Simulation summary

compound, space group, functional, formation energy [eV per atom]
Cr2Te4Ti, C2/m, r²SCAN, -0.62